[r2SCAN+U] triclinic Co₃CrLa₄O₁₂ (#2): 5d-projected electron count per La site in the occupied bands = 1.1, centroid of the occupied La 5d PDOS (E_VBM = 0) = -3.48 eV, 4f-projected electron count per La site in the occupied bands = 0.2, centroid of the occupied La 4f PDOS (E_VBM = 0) = -2.52 eV, 3d-projected electron count per Co site in the occupied bands = 7.1, centroid of the occupied Co 3d PDOS (E_VBM = 0) = -3.38 eV
[r2SCAN] monoclinic Mg₂Pd₂Zn₃ (#12): 4d-projected electron count per Pd site in the occupied bands = 9.6, occupied Pd 4d band center relative to the Fermi level = -3.37 eV, 3d-projected electron count per Zn site in the occupied bands = 10, occupied Zn 3d band center relative to the Fermi level = -7.63 eV
[r2SCAN] tetragonal BCo₂HfRu (#123): 2p-projected electron count per B site in the occupied bands = 2.7, occupied B 2p band center relative to the Fermi level = -4.82 eV
[r2SCAN] monoclinic CoIrLa₈Pt₂ (#10): 5d-projected electron count per Ir site in the occupied bands = 7.9, occupied Ir 5d band center relative to the Fermi level = -2.93 eV, 5d-projected electron count per Pt site in the occupied bands = 8.8, occupied Pt 5d band center relative to the Fermi level = -3.92 eV
[r2SCAN] LaY2Ir7Cu2 (R-3m): 5d-projected electron count per La site in the occupied bands = 2.3, occupied La 5d band center relative to the Fermi level = -3.05 eV, 4f-projected electron count per La site in the occupied bands = 0.2, occupied La 4f band center relative to the Fermi level = -2.01 eV, 4d-projected electron count per Y site in the occupied bands = 2.1, occupied Y 4d band center relative to the Fermi level = -3.04 eV
[r2SCAN] monoclinic B₁₂H₁₂Lu (#15): 5d-projected electron count per Lu site in the occupied bands = 1.9, centroid of the occupied Lu 5d PDOS (E_VBM = 0) = -4.56 eV, 4f-projected electron count per Lu site in the occupied bands = 14, centroid of the occupied Lu 4f PDOS (E_VBM = 0) = -6.54 eV, 2p-projected electron count per B site in the occupied bands = 2.3, centroid of the occupied B 2p PDOS (E_VBM = 0) = -6.87 eV
[r2SCAN+U] SrCoTaO5 (C2/c): 3d-projected electron count per Co site in the occupied bands = 6.8, centroid of the occupied Co 3d PDOS (E_VBM = 0) = -4.46 eV, 5d-projected electron count per Ta site in the occupied bands = 2.3, centroid of the occupied Ta 5d PDOS (E_VBM = 0) = -3.91 eV, 2p-projected electron count per O site in the occupied bands = 5.1, centroid of the occupied O 2p PDOS (E_VBM = 0) = -2.49 eV
[r2SCAN] MgCo4Zn8 (I4/mmm): 3d-projected electron count per Co site in the occupied bands = 8.0, occupied Co 3d band center relative to the Fermi level = -2.24 eV, 3d-projected electron count per Zn site in the occupied bands = 10, occupied Zn 3d band center relative to the Fermi level = -7.54 eV
[r2SCAN] Ba3In2WO9 (Immm): 5d-projected electron count per W site in the occupied bands = 3.1, centroid of the occupied W 5d PDOS (E_VBM = 0) = -4.72 eV, 2p-projected electron count per O site in the occupied bands = 5.1, centroid of the occupied O 2p PDOS (E_VBM = 0) = -2.28 eV
[r2SCAN+rVV10] monoclinic C₂H₇N (#14): 2p-projected electron count per C site in the occupied bands = 3.1, centroid of the occupied C 2p PDOS (E_VBM = 0) = -4.59 eV, 1s-projected electron count per H site in the occupied bands = 0.6, centroid of the occupied H 1s PDOS (E_VBM = 0) = -4.99 eV, 2p-projected electron count per N site in the occupied bands = 4.1, centroid of the occupied N 2p PDOS (E_VBM = 0) = -3.80 eV
[r2SCAN+rVV10] triclinic C₆H₄O₂NCl (chloronitrobenzene) (#2): 2p-projected electron count per C site in the occupied bands = 2.6, centroid of the occupied C 2p PDOS (E_VBM = 0) = -4.73 eV, 1s-projected electron count per H site in the occupied bands = 0.6, centroid of the occupied H 1s PDOS (E_VBM = 0) = -5.86 eV, 2p-projected electron count per O site in the occupied bands = 4.7, centroid of the occupied O 2p PDOS (E_VBM = 0) = -3.68 eV
[r2SCAN+U+rVV10] Tl2Mn3Cl8 (C2/m): 6s-projected electron count per Tl site in the occupied bands = 2.0, centroid of the occupied Tl 6s PDOS (E_VBM = 0) = -3.27 eV, 6p-projected electron count per Tl site in the occupied bands = 0.7, 3d-projected electron count per Mn site in the occupied bands = 5.2, centroid of the occupied Mn 3d PDOS (E_VBM = 0) = -2.89 eV, 3p-projected electron count per Cl site in the occupied bands = 5.6
[r2SCAN] rhombohedral Ca₂Ga₂SrZn₂ (#166): 3d-projected electron count per Zn site in the occupied bands = 10, occupied Zn 3d band center relative to the Fermi level = -7.30 eV, 4s-projected electron count per Ga site in the occupied bands = 1.6, occupied Ga 4s band center relative to the Fermi level = -6.09 eV, 4p-projected electron count per Ga site in the occupied bands = 3.7, occupied Ga 4p band center relative to the Fermi level = -1.57 eV
[r2SCAN+U] triclinic Cr₂O₂₄P₆SnV₃ (#1): 3d-projected electron count per Cr site in the occupied bands = 4.2, occupied Cr 3d band center relative to the Fermi level = -3.13 eV, 5s-projected electron count per Sn site in the occupied bands = 0.6, occupied Sn 5s band center relative to the Fermi level = -10.71 eV, 5p-projected electron count per Sn site in the occupied bands = 0.9, occupied Sn 5p band center relative to the Fermi level = -8.18 eV
[r2SCAN+rVV10] Rb3La3PaS8 (R-3m): 4p-projected electron count per Rb site in the occupied bands = 6.0, centroid of the occupied Rb 4p PDOS (E_VBM = 0) = -12.00 eV, 5d-projected electron count per La site in the occupied bands = 1.7, 4f-projected electron count per La site in the occupied bands = 0.2, centroid of the occupied La 4f PDOS (E_VBM = 0) = -2.83 eV, 6d-projected electron count per Pa site in the occupied bands = 2.4
[r2SCAN] Zr2Cr2Ge2C (C2/m): 4p-projected electron count per Ge site in the occupied bands = 3.0, occupied Ge 4p band center relative to the Fermi level = -3.73 eV, 2p-projected electron count per C site in the occupied bands = 3.3, occupied C 2p band center relative to the Fermi level = -4.00 eV
[r2SCAN+rVV10] monoclinic C₁₂H₆O₂S₂ (#14): 2p-projected electron count per C site in the occupied bands = 2.6, centroid of the occupied C 2p PDOS (E_VBM = 0) = -5.82 eV, 1s-projected electron count per H site in the occupied bands = 0.7, centroid of the occupied H 1s PDOS (E_VBM = 0) = -7.66 eV, 2p-projected electron count per O site in the occupied bands = 3.9, centroid of the occupied O 2p PDOS (E_VBM = 0) = -6.62 eV
[r2SCAN+rVV10] ZnMoTeO6 (P21212): 3d-projected electron count per Zn site in the occupied bands = 9.9, centroid of the occupied Zn 3d PDOS (E_VBM = 0) = -4.05 eV, 4d-projected electron count per Mo site in the occupied bands = 3.4, centroid of the occupied Mo 4d PDOS (E_VBM = 0) = -4.12 eV, 5s-projected electron count per Te site in the occupied bands = 1.4, centroid of the occupied Te 5s PDOS (E_VBM = 0) = -7.65 eV
[r2SCAN] Y3Mg2RhIr2Sn (Amm2): 4d-projected electron count per Y site in the occupied bands = 2.1, occupied Y 4d band center relative to the Fermi level = -2.52 eV, 4d-projected electron count per Rh site in the occupied bands = 8.7, occupied Rh 4d band center relative to the Fermi level = -2.40 eV, 5d-projected electron count per Ir site in the occupied bands = 8.3, occupied Ir 5d band center relative to the Fermi level = -2.42 eV
[r2SCAN] Hf3Zr3ZnBi2 (P-62m): 6s-projected electron count per Bi site in the occupied bands = 1.5, occupied Bi 6s band center relative to the Fermi level = -11.85 eV, 6p-projected electron count per Bi site in the occupied bands = 3.6, occupied Bi 6p band center relative to the Fermi level = -3.58 eV
[r2SCAN] ZrPt2Al4 (Pnma): 4d-projected electron count per Zr site in the occupied bands = 3.2, occupied Zr 4d band center relative to the Fermi level = -2.14 eV, 5d-projected electron count per Pt site in the occupied bands = 9.0, occupied Pt 5d band center relative to the Fermi level = -4.43 eV, 3p-projected electron count per Al site in the occupied bands = 2.2, occupied Al 3p band center relative to the Fermi level = -3.77 eV
[r2SCAN] tetragonal Au₂Ba₃In (#123): 5p-projected electron count per In site in the occupied bands = 2.7, occupied In 5p band center relative to the Fermi level = -0.92 eV
[r2SCAN] MoMn4SiC (Cmc21): 2p-projected electron count per C site in the occupied bands = 3.5, occupied C 2p band center relative to the Fermi level = -5.05 eV
[r2SCAN+rVV10] monoclinic Ba₂BiS₆U (#12): 5f-projected electron count per U site in the occupied bands = 2.9, centroid of the occupied U 5f PDOS (E_VBM = 0) = -0.87 eV, 3p-projected electron count per S site in the occupied bands = 4.8, centroid of the occupied S 3p PDOS (E_VBM = 0) = -1.96 eV
[r2SCAN] orthorhombic Ca₄MnN₄ (#62): 3d-projected electron count per Mn site in the occupied bands = 5.3, centroid of the occupied Mn 3d PDOS (E_VBM = 0) = -3.23 eV, 2p-projected electron count per N site in the occupied bands = 4.5, centroid of the occupied N 2p PDOS (E_VBM = 0) = -2.53 eV
[r2SCAN] Sm3Co3Ga (Cmcm): 4p-projected electron count per Ga site in the occupied bands = 2.5, occupied Ga 4p band center relative to the Fermi level = -2.50 eV
[r2SCAN] LaY2Ag6 (P6/mmm): 5d-projected electron count per La site in the occupied bands = 2.4, occupied La 5d band center relative to the Fermi level = -2.13 eV, 4f-projected electron count per La site in the occupied bands = 0.2, occupied La 4f band center relative to the Fermi level = -1.89 eV, 4d-projected electron count per Y site in the occupied bands = 2.1, occupied Y 4d band center relative to the Fermi level = -1.99 eV
[r2SCAN] tetragonal C₄CaCr₄ (#87): 3d-projected electron count per Cr site in the occupied bands = 5.1, occupied Cr 3d band center relative to the Fermi level = -2.79 eV, 2p-projected electron count per C site in the occupied bands = 3.3, occupied C 2p band center relative to the Fermi level = -4.20 eV
[r2SCAN] YScPdAg (F-43m): 4d-projected electron count per Ag site in the occupied bands = 9.7, occupied Ag 4d band center relative to the Fermi level = -5.50 eV
[r2SCAN] hexagonal Al₃Ge₂Hf₃Pd (#189): 4s-projected electron count per Ge site in the occupied bands = 1.2, occupied Ge 4s band center relative to the Fermi level = -9.97 eV, 4p-projected electron count per Ge site in the occupied bands = 3.0, occupied Ge 4p band center relative to the Fermi level = -4.06 eV
[r2SCAN+rVV10] monoclinic C₁₈H₁₀Br₂N₂O₄ (#14): 2p-projected electron count per N site in the occupied bands = 3.5, centroid of the occupied N 2p PDOS (E_VBM = 0) = -4.91 eV, 4p-projected electron count per Br site in the occupied bands = 5.0, centroid of the occupied Br 4p PDOS (E_VBM = 0) = -2.55 eV
[r2SCAN+rVV10] orthorhombic Cl₄CuK₂Tl (#63): 3p-projected electron count per K site in the occupied bands = 6.0, centroid of the occupied K 3p PDOS (E_VBM = 0) = -13.08 eV, 6s-projected electron count per Tl site in the occupied bands = 1.9, centroid of the occupied Tl 6s PDOS (E_VBM = 0) = -4.74 eV, 6p-projected electron count per Tl site in the occupied bands = 0.7, 3d-projected electron count per Cu site in the occupied bands = 9.9